Computed values

compound	symmetry	method	remark	E_form [eV/atom]	expt.
FeV	P4/mmm	RPA@PBEsol	doubtful: it includes the strain energy of another functional's geometry	-0.11	-
Ca4S3	R-3m	r²SCAN+SOC	doubtful: it includes the strain energy of another functional's geometry	-2.09	-
SnSi2C2	R3m	DFT (LDA)	doubtful: it includes the strain energy of another functional's geometry	0.32	-
Zr3CdO	Cmcm	MACE-MPA-0 (machine-learned potential)	-	-1.13	-
YbTlBr3	Pm-3m	DFT (PBEsol)	doubtful: two programs disagree under PBEsol	-1.66	-
Pd5YMgAsP	P4mm	MACE-MPA-0 (machine-learned potential)	-	-0.79	-
MnS5F	C2	r²SCAN+rVV10	doubtful: it includes the strain energy of another functional's geometry	-0.63	-
NiZr4N5	I4/m	r²SCAN+rVV10	-	-1.61	-
Ba3GeTe4	P4/mmm	DFT (LDA)	doubtful: it includes the strain energy of another functional's geometry	-1.20	-
Cu3Co3Mo4	P3m1	MACE-MPA-0 (machine-learned potential)	-	0.30	-
Cd2TaTi3C2	P3m1	SCAN	doubtful: it includes the strain energy of another functional's geometry	-0.60	-
Hf5Mg	P-62m	DFT (LDA)	doubtful: it includes the strain energy of another functional's geometry	0.09	-
PtRhV2	P4/mmm	optB88-vdW	doubtful: it includes the strain energy of another functional's geometry	-0.46	-
Co4CO	Fdd2	DFT (PBEsol)	-	-0.05	-
HoTeH	P-6m2	BEEF-vdW	not the ground state	-0.93	-
AlYLa2O6	I4/m	DFT (r2SCAN)	-	-3.66	-
H3PSe4	Cm	rev-vdW-DF2	-	0.08	-
Ga2Mo	P6222	DFT (r2SCAN)	-	-0.02	-
Al2Te3	I41md	DFT (r2SCAN)	-	-0.55	Al2Te3 (phase not stated): formation enthalpy = -78 kcal/mol (298 K, combustion microbomb calorimetry)
Mg3Al3Si2TaO14	P321	r²SCAN-L	-	-2.96	-
Zr4HgC2Bi	P-6m2	SOGGA	doubtful: it includes the strain energy of another functional's geometry	-0.72	-
Pt2Zr2S3Se5	Pm	rev-vdW-DF2	-	-0.93	-
Rh2SrS6	P-31m	r²SCAN-L	doubtful: it includes the strain energy of another functional's geometry	-0.61	-
D022 tantalum trialuminide	-	DFT (PBEsol)	-	-0.32	formation enthalpy = -95.3 kJ/mol (298 K, Knudsen effusion mass spectrometry)